Simulation summary

bare Rh(111) surface, surface Rh atom (bonded to 9 Rh, and to F of the adsorbate; level with the adsorbate-free surface's top heavy atom; one of 6 alike) beside the adsorbed product of the step WF5* → WF4* + F* (earlier: WF6 dissociates at its bond to F), coverage 1.01 per nm² / r2SCAN ΔSCF on r2SCAN+rVV10 geometries (remark: its lab check passed, but had no case like this; the product may have lower forms) / Rh 3d5/2 core-level binding energy relative to EF (calibrated against one experimental peak): 306.86 eV / Rh 3d5/2 core-level shift with respect to the substrate line: -0.35 eV / Rh 3d5/2 core-level shift excluding final-state screening, relative to the same line of the substrate: -0.37 eV / final-state term of ΔEB(Rh 3d5/2) relative to the substrate peak: 0.02 eV